Compound	Space group	Theory	Result
Zr₃V₃N₄	R32	PET-OMAD-S (machine-learned potential)	arithmetic mean of the Voigt and Reuss shear moduli 117.3 GPa; E_Hill 300.0 GPa; C11 373.4 GPa; C12 130.9 GPa; C13 164.1 GPa; C33 372.8 GPa
Ag₂CdGeS₂TeSe	P1	GGA-PBEsol	arithmetic mean of the Voigt and Reuss shear moduli 15.46 GPa; E_Hill 42.14 GPa; maximum phonon frequency at Γ (simulation cell) 351.3 cm-1; formation energy referenced to the C2 phases of Ag₂CdGeS₂Te₂ and Ag₂CdGeS₂Se₂ 2.925 meV per atom; Poisson's ratio (Voigt–Reuss–Hill average) 0.362; longitudinal wave velocity of the polycrystalline aggregate 3.583 km s⁻¹
Na₂AgBi	Cmcm	SevenNet-0 (machine-learned potential)	arithmetic mean of the Voigt and Reuss shear moduli 9.46 GPa; E_Hill 24.68 GPa; Poisson's ratio (Voigt–Reuss–Hill average) 0.304; longitudinal wave velocity of the polycrystalline aggregate 2.509 km s⁻¹; vt (polycrystal) 1.331 km s⁻¹; elastic-constant Debye temperature TD 145.5 K
Sc2CAs	P63/mmc	SevenNet-l3i5 (machine-learned potential)	arithmetic mean of the Voigt and Reuss shear moduli 63.37 GPa; E_Hill 160.8 GPa; C11 186.8 GPa; C12 81.79 GPa; C13 78.53 GPa; C33 189.8 GPa
Au₂Al₂SSe₃	C2	GGA-PBEsol	arithmetic mean of the Voigt and Reuss shear moduli 13.66 GPa; E_Hill 36.83 GPa; Poisson's ratio (Voigt–Reuss–Hill average) 0.348; longitudinal wave velocity of the polycrystalline aggregate 2.968 km s⁻¹; vt (polycrystal) 1.434 km s⁻¹
Ba2AuAs	R-3m	PET-OMAD-S (machine-learned potential)	arithmetic mean of the Voigt and Reuss shear moduli 11.75 GPa; E_Hill 30.50 GPa; C11 50.99 GPa; C12 19.64 GPa; C13 22.89 GPa; C33 22.02 GPa
YAgHfS₄	Imma	PET-OMAD-S+D3(BJ) (machine-learned potential)	arithmetic mean of the Voigt and Reuss shear moduli 23.55 GPa; E_Hill 64.12 GPa; Poisson's ratio (Voigt–Reuss–Hill average) 0.362; longitudinal wave velocity of the polycrystalline aggregate 4.452 km s⁻¹; vt (polycrystal) 2.072 km s⁻¹; elastic-constant Debye temperature TD 248.8 K
SrRuGe₃	I4mm	PET-OMat-S (machine-learned potential)	arithmetic mean of the Voigt and Reuss shear moduli 26.72 GPa; E_Hill 71.40 GPa; C11 103.6 GPa; C12 52.69 GPa; C13 58.73 GPa; C33 106.5 GPa